Calculated properties

We ran GFN1-xTB (tight binding) on Ge$_9$Si in R3m (remark: without LO-TO splitting) and found that its top zone-centre optical mode is 312 cm-1. In experiments on unstrained PbTiO3 (tetragonal, P4mm), the highest zone-centre phonon is 794 cm⁻¹ (single crystal, A1(LO3) mode, Raman). When tetragonal PbTiO3 in P4mm (-2% biaxial strain in the (001) plane) is calculated with r²SCAN (remark: without LO-TO splitting), the top zone-centre optical mode is 761 cm-1. When rock-salt YS in Fm-3m is calculated with PET-MAD-S 1.6 (machine-learned potential) (remark: without LO-TO splitting), the top zone-centre optical mode is 284 cm-1. When CaF2-type CoSi$_2$ (-4.5% equibiaxial strain in (001), other strain components zero) is calculated with AM05 (remark: without LO-TO splitting), the top zone-centre optical mode is 439 cm-1.